Computed values

Task: estimate the HSE06 result for a neutral Cu-on-Si antisite in LaCu2GeSi [I4mm] (25-atom cell).
Answer: density of states within about 0.4 eV of the Fermi energy 0.278 states/eV per atom

Q: What does vdW-DF3-opt2 give for V3Ni [Pm-3n]?
A: The density of states within about 0.4 eV of the Fermi energy is 1.353 states/eV per atom.

Q: What does HSE06 give for a neutral vacancy on the Y sublattice (V_Y) in rhombohedral Y2Ir3Zn [R-3m] (24-atom host supercell)?
A: The density of states within about 0.4 eV of the Fermi energy is 0.532 states/eV per atom.

Task: estimate the r²SCAN+SOC result for neutral Nb on the Mo site (Nb_Mo) (site 3 of 3) in tetragonal TaNbMo6 [P4/mmm] (32-atom host supercell).
Answer: density of states within about 0.4 eV of the Fermi energy 0.512 states/eV per atom